DFT results

Within r2SCAN+rVV10, the (20-1) surface of AgMn2AlTe4 [C2] is found to have an E_surf of 0.56 J m-2. CuNaO [I4/mmm, tetragonal] was studied in HSE06 hybrid DFT, where its calculated direct band gap equals 2.83 eV. Within r2SCAN+rVV10, RuSbTe4 [Pm, monoclinic] (ISPIN = 1) is found to have a mass density of 7.32 g/cm3, a cohesive energy (E_coh) of 3.47 eV atom⁻¹ and a Fermi-level density of states of 0.285 per eV per atom. ZrMoGa3 [Cm] was studied in r2SCAN meta-GGA, where its mass density equals 7.81 g/cm3, its formation energy ΔEcp relative to the most competing phases equals 78 meV/atom, its cohesive energy (E_coh) equals 4.35 eV atom⁻¹ and its Fermi-level density of states equals 0.34 per eV per atom. Within r2SCAN meta-GGA, LiTiC2N4 [R-3m, rhombohedral] is found to have an atomic volume of 10.6 A^3/atom. Co3TeO5 [P-1, triclinic] was studied in r2SCAN+U+rVV10, where its mass density equals 6.08 g/cm3 and its formation energy ΔEcp relative to the most competing phases equals 147 meV/atom. UCr2O6 [P-31m, trigonal] (transition: Néel) was studied in HSE06 fit to orders, where its molecular-field Néel point (HSE06 fit to ordered spin states) equals 200 K, its HSE06 Weiss constant from a fit to ordered spin states equals -181 K, its magnon bandwidth from HSE06 energy mapping equals 36 meV and its spin-wave velocity (HSE06, total-energy mapping) equals 10.8 km/s. Within r2SCAN meta-GGA, SnNbMn2 [Fm-3m, cubic] is found to have a mass density of 8.05 g/cm3, a formation energy ΔEcp relative to the most competing phases of 8 meV/atom, a cohesive energy (E_coh) of 4.15 eV atom⁻¹ and a Fermi-level density of states of 0.39 per eV per atom. Within r2SCAN meta-GGA, HfAgIn [F-43m] is found to have an E_form of -0.03 eV atom⁻¹. Within LAK, Zn3Si5P6 [R3, rhombohedral] is found to have a G-modulus of 63 GPa and a modulus of elasticity of 153 GPa. a (11-2)-oriented Mn2Ba2O5 surface [C2, monoclinic] was studied in r2SCAN meta-GGA (remark: may be polar), where its E_surf equals 0.99 J m-2. MgSO3·5H2O [P-1] was studied in r2SCAN+rVV10, where its mass density equals 1.93 g/cm3, its formation energy ΔEcp relative to the most competing phases equals 36 meV/atom and its cohesive energy (E_coh) equals 3.87 eV atom⁻¹.